Simulation summary

compound  system  functional  remark  result
α-cristobalite SiO₂(101) surface with 4.9 single silanol groups per nm²  C atom (in C7H10HfN; bonded to H, 2 C and Hf; one of 5 alike) of the adsorbed product of the step O-Hf(C5H5)(NMe2)2* → O-Hf(C5H5)(NMeCH2)* + HNMe2 (earlier: HfCp(NMe2)3 binds at O-H and loses NMe2 as HNMe2), 0.61 nm⁻² coverage  PBEsol ΔSCF on r2SCAN+rVV10 geometries  not checked against measurements; the product may have lower forms  C 1s chemical shift ΔEb against C with H, 2 C and Hf neighbours in HfCp(NMe2)3 vapour -0.04 eV
amorphous HfO₂ surface at a coverage of 6.7 OH per nm²  C atom (bonded to 3 H and N; one of 2 alike) of intact adsorbed SiMe3(NMe2), 0.84 nm⁻² coverage  PBEsol ΔSCF on r2SCAN+rVV10 geometries  not checked against measurements; one small patch, and a learned potential made the glass  EB(C 1s) − EB(C 1s of C bonded to 3 H and one N in SiMe3(NMe2) gas) -1.19 eV
hydroxylated monoclinic ZrO2(-111), with 4.5 bridging OH per nm²  C atom (bonded to H and 2 C; one of 5 alike) of intact adsorbed aniline, coverage 0.75 per nm²  PBEsol ΔSCF on r2SCAN+rVV10 geometries  not checked against measurements; a bond of the surface opens  core-level C 1s binding-energy shift (relative to C bonded to H and 2 C in gaseous aniline, 1.39 and 1.40 Å from its heavy neighbours) -0.60 eV
bare RuAl(110)  C atom (bonded to 2 H, O and C; one of 4 alike) of intact adsorbed Si(OEt)4, coverage 1.00 per nm²  r2SCAN ΔSCF on r2SCAN+rVV10 geometries  not checked against measurements; at best metastable, as a reacted form is lower  core-level C 1s binding-energy shift (relative to C bonded to 2 H, O and C in gaseous Si(OEt)4, after adding the adsorbate-free surface's work function) -1.10 eV; initial-state part of the C 1s shift (relative to C bonded to 2 H, O and C in gaseous Si(OEt)4, after adding the adsorbate-free surface's work function) 1.18 eV; final-state (screening) part of the C 1s shift (relative to C bonded to 2 H, O and C in gaseous Si(OEt)4, after adding the adsorbate-free surface's work function) -2.28 eV
clean C54 TiSi₂(001) surface  C atom (bonded to H and 2 C) of intact adsorbed hexafluoroacetylacetone (enol), 0.64 nm⁻² coverage  PBEsol ΔSCF on r2SCAN+rVV10 geometries  not checked against measurements; the thin slab distorts; the surface is metastable, as it has a lower form  core-level C 1s binding-energy shift (relative to C bonded to H and 2 C in gaseous Hhfac, after adding the adsorbate-free surface's work function) -3.28 eV
hydroxylated α-Al₂O₃(0001) surface with 15.3 bridging OH groups per nm²  C atom (in C2H6Al; bonded to 3 H and Al; one of 2 alike) of the adsorbed product of the step O-SiMe3* + AlMe3 → O-AlMe2* + SiMe4 (earlier: SiMe3(NMe2) binds at O-H and loses NMe2 as HNMe2), 0.73 nm⁻² coverage  HSE06 ΔSCF on r2SCAN+rVV10 geometries  not checked against measurements; the product may have lower forms  ΔBE(C 1s) vs. C bonded to 3 H and Al in AlMe3(g) -1.85 eV
(2×2)-O_fcc/Ir(111) at θ_O = 0.25  C atom (bonded to 3 H and O) of intact adsorbed SiMe3(OMe), 0.98 nm⁻² coverage  r2SCAN ΔSCF on r2SCAN+rVV10 geometries  not checked against measurements; a bond of the surface opens  core-level C 1s binding-energy shift (relative to C bonded to 3 H and O in gaseous SiMe3(OMe), after adding the adsorbate-free surface's work function) -0.84 eV; initial-state part of the C 1s shift (relative to C bonded to 3 H and O in gaseous SiMe3(OMe), after adding the adsorbate-free surface's work function) 1.55 eV; final-state (screening) part of the C 1s shift (relative to C bonded to 3 H and O in gaseous SiMe3(OMe), after adding the adsorbate-free surface's work function) -2.39 eV
pristine cobalt (0001) substrate  C atom (in C4H10Al; bonded to 3 H and C; one of 2 alike) of reacted AlEt3 (split into C4H10Al (on Co) and C2H5 (on Co)), 1.19 nm⁻² coverage  RPBE ΔSCF on r2SCAN+rVV10 geometries  not checked against measurements; other products may be lower  core-level C 1s binding-energy shift (relative to C bonded to 3 H and C in gaseous AlEt3, after adding the adsorbate-free surface's work function) -1.19 eV
pristine molybdenum (110) substrate  C atom (in C2H6N; bonded to 3 H and N; one of 2 alike) of reacted Mo(NtBu)2(NMe2)2 (split into C10H24MoN3 (on Mo) and C2H6N (on Mo)), 0.65 nm⁻² coverage  r2SCAN ΔSCF on r2SCAN+rVV10 geometries  not checked against measurements; other products may be lower  core-level C 1s binding-energy shift (relative to C bonded to 3 H and N in gaseous Mo(NtBu)2(NMe2)2, after adding the adsorbate-free surface's work function) -0.63 eV; initial-state part of the C 1s shift (relative to C bonded to 3 H and N in gaseous Mo(NtBu)2(NMe2)2, after adding the adsorbate-free surface's work function) 1.70 eV; final-state (screening) part of the C 1s shift (relative to C bonded to 3 H and N in gaseous Mo(NtBu)2(NMe2)2, after adding the adsorbate-free surface's work function) -2.33 eV
pristine TiN(100)  C atom (bonded to 3 H and Si; one of 3 alike) of intact adsorbed trimethyl(pyrrolidino)silane, 0.86 nm⁻² coverage  RPBE ΔSCF on r2SCAN+rVV10 geometries  not checked against measurements; the hole is probably overscreened in this small cell  core-level C 1s binding-energy shift (relative to C bonded to 3 H and Si in gaseous SiMe3(NC4H8), after adding the adsorbate-free surface's work function) -1.40 eV
pristine ruthenium (0001) substrate  C atom (bonded to H, 2 C and Hf, and to Ru of the surface) of intact adsorbed HfCp2Cl2, 0.99 nm⁻² coverage  PBEsol ΔSCF on r2SCAN+rVV10 geometries  not checked against measurements; at best metastable, as a reacted form is lower  core-level C 1s binding-energy shift (relative to C bonded to H, 2 C and Hf in gaseous HfCp2Cl2, after adding the adsorbate-free surface's work function) -0.75 eV
pristine GaAs(110)  C atom (in C2H6Ga; bonded to 3 H and Ga; one of 2 alike) of reacted GaMe3 (split into C2H6Ga (on As) and CH3 (on Ga)), 0.74 nm⁻² coverage  PBEsol ΔSCF on r2SCAN+rVV10 geometries  not checked against measurements; other products may be lower  C 1s binding energy shift with respect to C bound to 3 H and one Ga in gaseous trimethylgallium -0.88 eV
bare CoSi2(111), ending in a Si-Co-Si trilayer  C atom (bonded to H and 2 C, and to Si and Co of the surface) of intact adsorbed MgCp2, coverage 0.91 per nm²  r2SCAN ΔSCF on r2SCAN+rVV10 geometries  not checked against measurements; partly dissociated, with a bond stretched by over 18%  core-level C 1s binding-energy shift (relative to C bonded to H, 2 C and Mg in gaseous MgCp2, after adding the adsorbate-free surface's work function) -0.14 eV; initial-state part of the C 1s shift (relative to C bonded to H, 2 C and Mg in gaseous MgCp2, after adding the adsorbate-free surface's work function) 2.52 eV; final-state (screening) part of the C 1s shift (relative to C bonded to H, 2 C and Mg in gaseous MgCp2, after adding the adsorbate-free surface's work function) -2.66 eV
pristine GaN(101̄0)  C atom (in C6H18HfN3; bonded to 3 H and N; one of 6 alike) of the adsorbed product of the step Hf(NMe2)4 → Hf(NMe2)3* + NMe2*, 1.01 nm⁻² coverage  HSE06 ΔSCF on r2SCAN+rVV10 geometries  not checked against measurements; the product may have lower forms  C 1s binding energy minus that of C bonded to 3 H and one N in Hf(NMe2)4 gas 0.34 eV
Si(100)(2×1) with 0.5 ML OH and 0.5 ML H paired on each dimer, with OH confined to one side of the row  C atom (in a molecule with no bond to the surface; bonded to 2 C and N) of intact adsorbed aniline, 0.85 nm⁻² coverage  r2SCAN ΔSCF on r2SCAN+rVV10 geometries  not checked against measurements  C 1s CLS (ref. C bonded to N and 2 C in gaseous aniline) -0.87 eV; initial-state part of the C 1s shift (relative to C bonded to N and 2 C in gaseous aniline) 0.30 eV; final-state (screening) part of the C 1s shift (relative to C bonded to N and 2 C in gaseous aniline) -1.17 eV
bare (0001) β-Si₃N₄  C atom (in C5H7O2; bonded to H and 2 C, and to Si of the surface) of reacted acetylacetone (enol) (split into C5H7O2 (on N and Si) and H (on N)), 0.67 nm⁻² coverage  HSE06 ΔSCF on r2SCAN+rVV10 geometries  not checked against measurements; the surface is metastable, as it has a lower form; other products may be lower  ΔEB(C 1s) relative to gas-phase acacH (C bonded to H and 2 C) -0.26 eV
bare (010) surface of NiSi (space group Pnma, b < a and b < c)  C atom (bonded to 3 H and O) of intact adsorbed SiMe3(OMe), 0.89 nm⁻² coverage  RPBE ΔSCF on r2SCAN+rVV10 geometries  not checked against measurements; the thin slab distorts; the surface is metastable, as it has a lower form  core-level C 1s binding-energy shift (relative to C bonded to 3 H and O in gaseous SiMe3(OMe), after adding the adsorbate-free surface's work function) -0.72 eV
bare Cu(111)  C atom (in C4H13AlN; bonded to 2 H, N and C) of reacted AlH3(NEtMe2) (split into C4H13AlN (on Cu) and H (on Cu)), coverage 1.14 per nm²  r2SCAN ΔSCF on r2SCAN+rVV10 geometries  not checked against measurements; other products may be lower; the hole is probably overscreened in this small cell  core-level C 1s binding-energy shift (relative to C bonded to 2 H, N and C in gaseous AlH3(NEtMe2), after adding the adsorbate-free surface's work function) -0.82 eV; final-state (screening) part of the C 1s shift (relative to C bonded to 2 H, N and C in gaseous AlH3(NEtMe2), after adding the adsorbate-free surface's work function) -1.95 eV
pristine tungsten (110) substrate  C atom (bonded to O, and to 4 W of the surface) of intact adsorbed CO, 0.88 nm⁻² coverage  PBEsol ΔSCF on r2SCAN+rVV10 geometries  not checked against measurements  C 1s CLS vs. O-bonded C in gas-phase CO (WF of the adsorbate-free surface added) -6.57 eV